First-principles data

When gallium-doped wurtzite Al$_{0.67}$Sc$_{0.33}$N (50% of cation sites) (zero stress, one Ga$_{24}$Sc$_{16}$Al$_{8}$N$_{48}$ SQS supercell, coherent switching path through the planar layered-hexagonal structure) is calculated with HSE06 on r2SCAN+rVV10 geometries, the calculated bandgap energy (at the transition state) is 3.0 eV.
We ran HSE06 on r2SCAN+rVV10 geometries on a 5-layer stack of BN in Ab Ca Ac Ca Ab stacking (site letters run upward through the stack, cations lowercase and anions uppercase) (remark: not checked against measurements) and found that its calculated bandgap energy is 5.6 eV.
We ran DFT-r2SCAN on chromium-doped tetragonal ZrO$_{2}$ (space group P42/nmc) with Cr on 6.25% of its cation sites and compensating vacancies on 1.56% of its O sites (cell and ions relaxed to zero stress, single Zr$_{30}$Cr$_{2}$O$_{63}$ SQS cell) (remark: not checked against measurements) and found that its calculated bandgap energy (counting any defect levels) is 2.0 eV.
We ran HSE06 on r2SCAN+rVV10 geometries on the P21/c monoclinic phase of HfO$_{2}$ with Dy dopants at 18.8% of cation sites and charge-neutralizing O vacancies at 4.69% of sites (cell and ions relaxed to zero stress, single Hf$_{26}$Dy$_{6}$O$_{61}$ SQS cell) (remark: not checked against measurements; 4f levels left out) and found that its calculated bandgap energy (counting any defect levels) is 5.4 eV.
When m-phase Hf$_{0.5}$Zr$_{0.5}$O$_{2}$ (P21/c) containing scandium at 3.12% and tantalum at 3.12% of all cations (cell and ions relaxed to zero stress, single Hf$_{15}$Zr$_{15}$ScTaO$_{64}$ SQS cell) is calculated with DFT (LDA) (remark: not checked against measurements), the calculated bandgap energy (counting any defect levels) is 3.6 eV.
We ran DD-PBE0 on r2SCAN+rVV10 geometries on perovskite BaSnO3 ((001) film at -3% biaxial strain, space group I4/mcm) (remark: not checked against measurements) and found that its calculated bandgap energy is 3.6 eV.
When cation-deficient wurtzite Al$_{0.67}$Sc$_{0.33}$N with 2.08% of cation sites vacant to compensate Si on 6.25% of cation sites (zero stress, one Al$_{28}$Sc$_{16}$Si$_{3}$N$_{48}$ SQS supercell, coherent switching path through the planar layered-hexagonal structure) is calculated with HSE06 on r2SCAN+rVV10 geometries, the calculated bandgap energy (at the transition state) is 2.7 eV.
When rutile TiO2 with 1 Al for Ti and 1 interstitial Li in 8 formula units (lowest arrangement found, stress-free, space group P1) is calculated with DD-PBE0 on r2SCAN+rVV10 geometries (remark: not checked against measurements), the calculated bandgap energy is 3.5 eV.
When rock salt-type GaN:Sb (4.17% of cations) (cell and ions relaxed to zero stress, single Ga$_{46}$Sb$_{2}$N$_{48}$ SQS cell) is calculated with DFT-r2SCAN (remark: the same calculation in HSE06 missed its lab check; an electronic state is unsure; a structure has almost no gap, so the k-mesh may be too coarse), the calculated bandgap energy (counting any defect levels) is 0.0 eV.
We ran DFT-PBEsol on wurtzite Al0.67Sc0.33N with La on 8.33% of the cation sites ((0001) film at +1% biaxial strain, one quasi-random Al28Sc16La4N48 cell) (remark: the same calculation in HSE06 missed its lab check) and found that its calculated bandgap energy (counting any defect levels) is 2.5 eV.
When anatase TiO2 with 6 Sn for Ti in 8 formula units (one quasi-random cell, stress-free, space group C2/m) is calculated with HSE06 on r2SCAN+rVV10 geometries (remark: not checked against measurements), the calculated bandgap energy is 4.2 eV.
We ran HSE06 on r2SCAN+rVV10 geometries on indium-doped wurtzite GaN (16.7% of cation sites) ((0001) film, ε$_{xx}$ = ε$_{yy}$ = -3%, single SQS cell (Ga$_{40}$In$_{8}$N$_{48}$)) (remark: this method missed its lab check) and found that its calculated bandgap energy (counting any defect levels) is 2.7 eV.
When wurtzite GaN alloyed with Zn and Hf at 12.5% and 12.5% of the cation sites, respectively (cell and ions relaxed to zero stress, single Ga$_{36}$Zn$_{6}$Hf$_{6}$N$_{48}$ SQS cell) is calculated with DFT-r2SCAN (remark: the same calculation in HSE06 missed its lab check), the calculated bandgap energy (counting any defect levels) is 1.7 eV.
We ran DFT-PBEsol on GaN with dual cation substitution by Mg (8.33%) and Nb (4.17%) in the layered-hexagonal (h-BN-type) phase, layers held planar (cell and ions relaxed to zero stress, single Ga$_{42}$Mg$_{4}$Nb$_{2}$N$_{48}$ SQS cell) (remark: the same calculation in HSE06 missed its lab check) and found that its calculated bandgap energy (counting any defect levels) is 1.4 eV.
When rutile TiO$_{2}$ ((110) film clamped to the lattice of RhO2, space group Cmm2) is calculated with DD-PBE0 on r2SCAN+rVV10 geometries (remark: not checked against measurements), the calculated bandgap energy is 3.1 eV.
We ran r2SCAN+rVV10 on antipolar orthorhombic (Pbca) Hf0.5Zr0.5O2 with W on 12.5% of the cation sites and compensating vacancies on 6.25% of the cation sites (stress-free, one quasi-random Zr14Hf12W4O64 cell) (remark: not checked against measurements) and found that its calculated bandgap energy (counting any defect levels) is 2.7 eV.